monoclinic HfO2 (P21/c, no. 14), iron on the hafnium site, charge -1, spin 5/2, about C1 symmetry, nucleus: Hf with 7 O at 2.02 to 2.26 Å, 3.81 Å from the atom with the most spin | DD-PBE0 on HSE06 geometries (remark: hardly checked against measurements for such a metal; the isotropic part lacks core polarization) | isotropic ¹⁷⁷Hf hyperfine coupling a: 4.68 MHz | axial ¹⁷⁷Hf hyperfine coupling b (A∥ = a + 2b): 0.34 MHz